Compound	Case	Functional	Remark	Result
amorphous oxide of Ga and Zn in the atomic ratio 1:2	O atom (neighbours Zn at 1.86 Å (which has 3 O), Zn at 1.95 Å (4 O), Zn at 1.96 Å (4 O), Zn at 2.08 Å (4 O)), no defects, quench #6, broadening = 1 eV, energy calibrated to expt. ZnO peak	LAK with a full core hole on r2SCAN geometries	such values missed their lab check; a learned potential made the glass	oxygen K-edge XAS onset (0.25 Mb cross-section threshold) 532.03 eV; absorption-weighted mean photon energy ⟨E⟩ at the O K edge from 528 to 548 eV 538.60 eV; energy of the 1st of 3 peaks in the oxygen K-edge X-ray absorption spectrum 535.2 eV; photon energy of O K-edge absorption peak 2 of 3 541.5 eV; photon energy at the 3rd of 3 O K-edge absorption maxima 544.7 eV
N dangling bond + H, backed by two Si, near the interface of Si3N4 on polar GaN faces	GaN(0001)/a-Si3N4, Ga face, interface 1, distance 3.3 Å into a-Si3N4	HSE06	one site in one model; the defect moves or rebonds away from this site; a lower structure may be missing; not checked against measurements	defect passivation energy with a reservoir of H2 molecules and a mid-gap Fermi level in GaN (negative for an exothermic reaction) -1.61 eV
[Mn(HSO4)(H2O)5]⁺ in aqueous solution	octahedral, sextet, ligand bound by 1 sulfuryl O, protonated at sulfuryl O; ligand, in any protonation state: sulfate	ωB97M-V/SMD//B3LYP-D4 with no outer waters	-	highest occupied molecular orbital (HOMO) energy -9.815 eV; LUMO energy (may be a diffuse state) 0.347 eV; solvation energy from a continuum solvent model -503.9 kJ mol⁻¹; dipole moment relative to the centre of mass 27.55 D
HfO2 (polar orthorhombic, No. 29) doped with La on 3.12% of cation sites and H on 1.56% of anion sites	stress-free, one Hf31LaO63H SQS, most favourable unconstrained ferroelectric reversal path identified in a cell of 32 f.u.	r2SCAN+rVV10	not checked against measurements	switching barrier E_b 60.4 meV per formula unit
oxidative addition reaction PtCl2(CO)2 + SiHCl3 → PtH(SiCl3)Cl2(CO)2 in the gas phase	-	PBE0-D3(BJ)//ωB97X-D3(BJ)	the same calculation in ωB97M-V missed its lab check on transition metals' reaction enthalpies	enthalpy change of the reaction at 298 K 32.6 kJ mol⁻¹
reaction CuI* → Cu* + I* on Al-terminated θ-CuAl2(001) precovered with 15.7 Al per nm²	periodic surface cell of 1.46 square nanometres	rev-vdW-DF2	this method puts whole depositions too far uphill; the surface itself rearranges; it may split as it lands; an adsorbed state may be short-lived	ΔE_rxn (species adsorbed separately) -0.15 eV
monoclinic HfO2(001) after fluorination, with 7.6 F atoms/nm² in bridge sites	C atom (in C5HF6O2; bonded to 3 F and C; C-F 1.33 to 1.34 Å, C-C 1.54 Å) of reacted hexafluoroacetylacetone (enol) (split into C5HF6O2 (on Hf) and H (on O)), θ = 0.95 nm⁻²	PBEsol ΔSCF on r2SCAN+rVV10 geometries	its lab check passed, but had no case like this; one of several forms of this termination; the surface is metastable, as it has a lower form; other products may be lower	C 1s BE (vs. E_vac of the adsorbate-free surface, one-point calibration to experiment) 297.77 eV
amorphous In-Ga-Zn oxide (In:Ga:Zn = 1:3:2)	O atom (of a hydroxyl; neighbours Ga at 1.83 Å (which has 4 O), Zn at 1.92 Å (4 O); H at 0.981 Å; 0.98 Å from the defect) at interstitial H (charge +1; as a hydroxyl; nearest metals Ga at 2.4 Å, Zn at 2.6 Å, Ga at 2.7 Å, Ga at 2.9 Å and Zn at 3.0 Å)	HSE06 ΔSCF on r2SCAN geometries	a learned potential made the glass; without the cell's charged background, about 0.2 eV higher per unit of positive charge	O 1s core-level binding energy shift relative to the O average in the defect-free film 1.74 eV